Simulation summary

compound & system & theory & remark & electric quadrupole coupling constant C_Q of the O-17 nucleus [MHz] \\
\hline
amorphous InGaZnO4 (a-InGaZnO4) & O atom (bonded to 1 In, 1 Ga and 1 Zn at 1.84 to 2.14 Å), defect-free, quenched sample 5 & HSE06 on r2SCAN geometries & such values missed their lab check; a learned potential made the glass & 3.93 \\